{"compound": "diamond cubic Si", "space_group": "Fd-3m", "system": "interstitial vanadium (V, which isn't a vacancy), charge +2, spin 3/2, about Td symmetry, nucleus: Si with 4 Si at 2.36 to 2.42 Å and 1 V at 2.76 Å, 2.76 Å from the atom with the most spin, mean of 6 alike", "method": "PBEsol on HSE06 geometries", "local spin population from Voronoi analysis [electrons]": 0.076}